Simulation summary

At the rev-vdW-DF2 level, an ordered monolayer of the thiol C6H6S (R-SH → RS* + ½ H2, R = phenyl) on clean Rh(111) (4.6 molecules/nm², 2 per cell) (remark: this kind of calculation missed its lab check; such changes were mostly too negative) shows a change in work function after coating (Δφ) of -2.26 eV.
At the rev-vdW-DF2 level, an ordered monolayer of the amine C18H39N (R-NH2 → RNH2*, R = octadecyl) on bare tetragonal SrTiO3(001), SrO-ended (3.3 molecules/nm², 1 per cell) (remark: this kind of calculation missed its lab check; such changes were mostly too negative) shows a vacuum level shift ΔE_vac on coating, excluding band bending of 0.18 eV.
According to rev-vdW-DF2, an ordered monolayer of the carboxylic acid C9H18O2 (R-COOH → RCOO* + ½ H2, R = octyl) on clean Ni(111) (5.5 molecules/nm², 2 per cell) (remark: this kind of calculation missed its lab check; such changes were mostly too negative) has a change in work function after coating (Δφ) of -1.55 eV.
According to optB88-vdW on rev-vdW-DF2 geometries, an ordered monolayer of the phosphonic acid C6H7O3P (R-PO(OH)2 → RPO3* + H2, R = phenyl) on clean Ta(110) (5.21 molecules/nm², 2 per cell) (remark: this kind of calculation missed its lab check; such changes were mostly too negative; noisy by about 0.05 eV) has a change in work function after coating (Δφ) of -2.89 eV.
At the r²SCAN+rVV10 on rev-vdW-DF2 geometries level, an ordered monolayer of the phosphonic acid C8H19O3P (R-PO(OH)2 → RPO3H* + ½ H2, R = octyl) on bare ZrN(100) surface (3.18 molecules/nm², 1 per cell) (remark: this kind of calculation missed its lab check; such changes were mostly too negative) shows a change in work function after coating (Δφ) of 0.29 eV.
At the r²SCAN+rVV10 on rev-vdW-DF2 geometries level, an ordered monolayer of the amine C10H6F17N (R-NH2 → RNH2*, R = 1H,1H,2H,2H-perfluorodecyl) on bare Cu₂O(111) surface (2.15 molecules/nm², 2 per cell) (remark: this kind of calculation missed its lab check; such changes were mostly too negative; a non-stoichiometric surface may be more stable; includes a rearrangement of the surface) shows a vacuum level shift ΔE_vac on coating, excluding band bending of -1.39 eV.
According to r²SCAN+rVV10 on rev-vdW-DF2 geometries, an ordered monolayer of C6H6O (R-OH → RO* + ½ H2, R = phenyl) on clean Pt(111) (4.28 molecules/nm², 2 per cell) (remark: this kind of calculation missed its lab check; such changes were mostly too negative) has a change in work function after coating (Δφ) of -1.35 eV.
According to rev-vdW-DF2, an ordered monolayer of the thiol C12H26S (R-SH → RS* + ½ H2, R = dodecyl) on clean Ru(10-10) (4.36 molecules/nm², 1 per cell) (remark: this kind of calculation missed its lab check; such changes were mostly too negative) has a change in work function after coating (Δφ) of -1.10 eV.
According to optB88-vdW on rev-vdW-DF2 geometries, an ordered monolayer of the phosphonic acid C8H19O3P (R-PO(OH)2 → RPO3H* + ½ H2, R = octyl) on bare TiC(100) surface (4.29 molecules/nm², 2 per cell) (remark: this kind of calculation missed its lab check; such changes were mostly too negative; noisy by about 0.05 eV) has a change in work function after coating (Δφ) of -0.19 eV.
According to rev-vdW-DF2, an ordered monolayer of the carboxylic acid C9H18O2 (R-COOH → RCOO* + ½ H2, R = octyl) on unpassivated tetragonal W₂N(001) slab with the β-Mo₂N structure (5.46 molecules/nm², 1 per cell) (remark: this kind of calculation missed its lab check; such changes were mostly too negative) has a change in work function after coating (Δφ) of -1.56 eV.
According to optB88-vdW on rev-vdW-DF2 geometries, an ordered monolayer of the carboxylic acid C5H10O2 (R-COOH → RCOO* + ½ H2, R = butyl) on bare θ-TaN(0001), ending in Ta (3.84 molecules per nm², 2 per cell) (remark: this kind of calculation missed its lab check; such changes were mostly too negative; noisy by about 0.05 eV; a carboxylate has bent over, and binds through its carbon too) has a change in work function after coating (Δφ) of -2.22 eV.
According to optB88-vdW on rev-vdW-DF2 geometries, an ordered monolayer of the phosphonic acid C6H2F5O3P (R-PO(OH)2 → RPO3H* + H*, R = pentafluorophenyl, H* on a surface anion) on bare α-Al2O3(0001) (3.41 molecules per nm², 2 per cell) (remark: this kind of calculation missed its lab check; such changes were mostly too negative; protons moved, so the layer isn't quite the equation's product; includes a rearrangement of the surface) has a vacuum level shift ΔE_vac on coating, excluding band bending of 1.32 eV.
At the BEEF-vdW on rev-vdW-DF2 geometries level, an ordered monolayer of the thiol C8H18S (R-SH → RS* + H*, R = octyl, H* on a surface anion) on bare RuO₂(110) surface (3.4 molecules/nm², 2 per cell) (remark: this kind of calculation missed its lab check; r2SCAN+rVV10's magnetism here may be an artefact; such changes were mostly too negative; without spin, though the layer may be magnetic) shows a change in work function after coating (Δφ) of -0.76 eV.
According to r²SCAN+rVV10 on rev-vdW-DF2 geometries, an ordered monolayer of the carboxylic acid C12H24O3 (R-COOH → RCOO* + ½ H2, R = 11-hydroxyundecyl) on clean Al(111) (4.15 molecules/nm², 2 per cell) (remark: this kind of calculation missed its lab check; such changes were mostly too negative; a thicker slab binds a little more weakly) has a change in work function after coating (Δφ) of -2.42 eV.
According to optB88-vdW on rev-vdW-DF2 geometries, an ordered monolayer of the carboxylic acid C9H18O2 (R-COOH → RCOO* + H*, R = octyl, H* on a surface anion) on bare SnO₂(110) in the rutile structure (4.66 molecules/nm², 2 per cell) (remark: this kind of calculation missed its lab check; sensitive to the slab's thickness; such changes were mostly too negative; not every molecule is bonded to the surface; protons moved, so the layer isn't quite the equation's product) has a vacuum level shift ΔE_vac on coating, excluding band bending of -2.16 eV.
According to r²SCAN+rVV10 on rev-vdW-DF2 geometries, an ordered monolayer of the sulfonic acid C4H10O3S (R-SO3H → RSO3* + H*, R = butyl, H* on a surface anion) on clean h-La₂O₃(0001) surface (3.74 molecules/nm², 2 per cell) (remark: this kind of calculation missed its lab check; such changes were mostly too negative; includes a rearrangement of the surface) has a vacuum level shift ΔE_vac on coating, excluding band bending of -0.64 eV.